Computed values

Compound, Case, Functional, Remark, "out-of-plane distance between metal-ion layers 1 and 2, numbered from each free surface and averaged over the two [Å]", "out-of-plane distance between metal-ion layers 2 and 3, numbered from each free surface and averaged over the two [Å]"
"freestanding HfO₂ membrane with (211) faces and 5 cation layers, derived from the antipolar orthorhombic Pbca polymorph", "Miller indices referred to a 10.0 × 5.2 × 5.0 Å cell, under -1.5% biaxial strain, clean surfaces", r2SCAN+rVV10, not checked against measurements, 2.982, 2.975